Simulation summary

Calculations on FePd$_{15}$Sn$_4$ (P4/mmm) with r2SCAN meta-GGA yield an EFG tensor eigenvalue V$_{zz}$ for Fe of 0.69 ×10²¹ V/m² and an EFG asymmetry (Fe) of 0.00.
Calculations on TiVAg (I4/mmm) with r2SCAN meta-GGA yield a formation energy per atom of 0.07 eV atom⁻¹.
With r2SCAN meta-GGA, we obtain for Ba$_2$Au$_6$ZnBi (C2/m) an energy width ΔE of the hyperbolic window of 0.00 eV and an average interband ε₂ between 800 and 2500 nm of 34.
Calculations on Ba$_2$Cu$_2$Al (Immm) with r2SCAN meta-GGA yield an EFG tensor eigenvalue V$_{zz}$ for Ba of -2.45 ×10²¹ V/m², an EFG asymmetry (Ba) of 0.53, a Ba quadrupolar coupling magnitude of 14.0 MHz, a maximum barium nuclear quadrupole resonance (NQR) frequency of 7.32 MHz, an EFG tensor eigenvalue V$_{zz}$ for Cu of 3.55 ×10²¹ V/m² and an EFG asymmetry (Cu) of 0.65.
With r2SCAN meta-GGA, we obtain for Ca5YbO6 (C2/m) a L* (CIELAB colour) of 37, an a* (CIELAB colour) of -1, a CIE b* of 0.00 and a C* of 1.
With r2SCAN meta-GGA, we obtain for YAg2CuF8 (P-1) a Fermi-level spin polarization of 100 %.
Calculations on Rb$_2$K$_3$IO$_6$ (C2/m) with r2SCAN meta-GGA yield a V/N of 17.9 Å^3/atom.
Calculations on Au$_{13}$Zn$_3$ (P4mm) with r2SCAN meta-GGA yield a worst-axis ρ$_{0λ}$ of 16.5 ×10⁻¹⁶ Ω m².
With r2SCAN meta-GGA, we obtain for Am(IO$_3$)$_3$ (P2$_1$/c) a 44 component of the elastic stiffness tensor in Voigt notation of 17.0 GPa, a 55 component of the elastic stiffness tensor in Voigt notation of 14.7 GPa, a 66 component of the elastic stiffness tensor in Voigt notation of 17.6 GPa, a 15 component of the elastic stiffness tensor in Voigt notation of 1.0 GPa, a 25 component of the elastic stiffness tensor in Voigt notation of -8.1 GPa and a 35 component of the elastic stiffness tensor in Voigt notation of -5.9 GPa.
Calculations on CaMgCuGe$_2$ (I$\bar{4}$m2) with r2SCAN meta-GGA yield a real dielectric function ε$_1$(633 nm) of 3.6 and an ε″(633 nm) of 18.
With r2SCAN meta-GGA, we obtain for Nb$_6$VAl (Cmmm) a worst-axis ρ$_{0λ}$ of 15.6 ×10⁻¹⁶ Ω m² and a spin polarisation of the current of 6 %.
With r2SCAN meta-GGA, we obtain for YIr$_{12}$B$_6$ (R$\bar{3}$m) a formation energy per atom of -0.29 eV atom⁻¹.